First-principles data

At the r2SCAN meta-GGA level, hexagonal cerium iron phosphide (Ce₂Fe₁₂P₇) (P6̄) (remark: the magnetic order is undecided) shows a maximum local moment m_max of 2.47 μ_B, a magnetisation μ_0M of 0.01 T and an absolute spin polarisation at the Fermi level of 47 %.
According to DFT (PBEsol), the (110) face of orthorhombic gold silicide (AuSi) (Cmcm) has a surface energy per unit area of 0.69 J/m^2.
At the derived from AMSET without the carriers' screening of phonons (r2SCAN's bands fitted to HSE06's, with spin-orbit coupling), and from the phonons' Boltzmann equation (r2SCAN+rVV10) level, rhombohedral calcium bismuth telluride (Ca₃Bi₂Te₆) (R3̄m) shows a figure of merit zT at 600 K and optimal electron doping, with κ_l scaled from its 300 K value of 0.123.
According to r2SCAN meta-GGA, orthorhombic Mg₄STe₃ (Pmm2) has a r2SCAN electronic dielectric constant of 4.77.
According to HSE06 with spin-orbit coupling where it matters, averaged at 300 K, over all directions, orthorhombic AlNOZn (Pca2₁) has a HSE06 mean hole effective mass m_h* of 1.20 m₀.
At the r2SCAN+rVV10 level, the monoclinic CdCu₂SSe₃Sn (001) surface (Cm) shows a surface energy per unit area of 0.42 J/m^2.
According to r2SCAN meta-GGA, MnNi2 (I41/amd) has a cell volume per atom of 11.5 Å3/atom.
At the r2SCAN meta-GGA level, orthorhombic strontium platinum oxide (SrPt₃O₆) (Cmmm) shows a ΔH_f of -1.18 eV/atom.
According to perturbation theory (r2SCAN), CsLuZnTe3 (Cmcm) has an optical dielectric constant (AMSET input) of 6.1.
According to r2SCAN meta-GGA, hexagonal calcium ruthenium phosphide (CaRu₆P₄) (P6̄m2) has a bulk elastic modulus of 236 GPa.
According to r2SCAN meta-GGA, Ni3Cu4Zn (P4mm) has a ρ of 9.18 g/cm3, an energy above the lowest-energy combination of other phases of 37 meV atom⁻¹, a crystal binding energy relative to isolated atoms of 3.90 eV/atom and an electronic density of states at the Fermi level N(E_F) of 0.76 per eV per atom.
At the r2SCAN+rVV10 level, the (213) face of tetragonal thallium(III) arsenate (TlAsO₄) (I4₁/a) shows a surface energy per unit area of 0.89 J/m^2.
According to r2SCAN meta-GGA, Zr4CN3 (R-3m) has a transport spin polarisation P_t (negative for minority spin) of 0.00 %, an ω_p,min over all directions of 5.97 eV, a ħω_p (largest principal component) of 7.26 eV, a resistivity × mean free path (ρλ) of 9.6 10⁻¹⁶ Ω m², a minimum ρλ over the transport axes of 8.6 10⁻¹⁶ Ω m² and a highest ρλ among the transport axes of 12.2 10⁻¹⁶ Ω m².
At the r2SCAN, for the best-conducting or the mean polarisation level, orthorhombic intermetallic PrRuAl₄ (Pmma) (remark: above a zero of ε1 at 0.96 eV that is too damped to count) shows a lowest plasmon energy (best-conducting or mean polarization) of 15.19 eV.
According to r2SCAN+rVV10, BaMg5Sb4 (P-3m1) has a cell volume per atom of 29.0 Å3/atom.
According to r2SCAN meta-GGA, the (10-17) surface of Y6C3Te2 (R-3m) has a workfunction of 3.00 eV.